{"compound": "Li2CdSnTe4", "space_group": "I-42m, no. 121", "method": "SOGGA11", "heat of formation [eV/atom]": -0.60}
{"compound": "stibnite (Sb2S3)", "space_group": "Pnma", "method": "r2SCAN+D3(BJ)", "remark": "without LO-TO splitting", "highest optical phonon frequency at Γ [cm-1]": 345}
{"compound": "BaYZn4", "space_group": "Immm, no. 71", "system": "using the CaYZn4 cell parameters", "method": "PBEsol", "lowest Γ-point phonon frequency excluding acoustic modes (imaginary reported as negative) [cm-1]": -57.56}
{"compound": "ilmenite-type MgGeO3", "system": "(10-10) biaxial strain, ε = -1.5%", "method": "PBEsol", "strain energy per atom [meV per atom]": 4.710, "average in-plane stress (tensile positive) [GPa]": -5.226}
{"compound": "Ni5SbTe2", "space_group": "I4/mmm, no. 139", "system": "pressure: 4 GPa", "method": "rVV10", "volume [Å³/atom]": 16.7}
{"compound": "Fe3Cu4Ga", "space_group": "P4/mmm, no. 123", "method": "optB86b-vdW+SOC", "average DOS within approximately ±0.2 eV of the Fermi level [states/eV per atom]": 0.690, "largest single-site spin moment (m_max) [Bohr magnetons]": 2.691, "largest single-atom μ_orb (magnitude) [Bohr magnetons]": 0.059}
{"compound": "ZrHf2C2", "space_group": "Immm, no. 71", "method": "PBEsol", "average DOS within approximately ±0.2 eV of the Fermi level [states/eV per atom]": 0.454, "shear modulus (VRH average) [GPa]": 123.2, "isotropic Young's modulus in the Voigt–Reuss–Hill (VRH) scheme [GPa]": 300.7, "orientationally averaged unscreened plasma frequency [eV]": 4.172, "ρ_0λ averaged over transport directions [10⁻¹⁶ Ω m²]": 14.04, "VRH Poisson's ratio": 0.220}
{"compound": "BaZnGa2Al", "space_group": "I-4m2, no. 119", "method": "optPBE-vdW", "heat of formation [eV/atom]": -0.42}
{"compound": "TaNbV3", "space_group": "Cm, no. 8", "method": "PET-MAD-S 1.6 (machine-learned potential)", "heat of formation [eV/atom]": 0.04}
{"compound": "NaCuHgSiS4", "space_group": "I-4, no. 82", "method": "PET-MAD-S 1.6 (machine-learned potential)", "heat of formation [eV/atom]": -0.70}
{"compound": "YSbO3", "space_group": "R3m, no. 160", "method": "HLE17", "effective mass of electrons [mₑ]": 0.90}
{"compound": "Ga4BAs4Sb", "space_group": "R3m, no. 160", "method": "PBEsol", "heat of formation [eV/atom]": -0.05}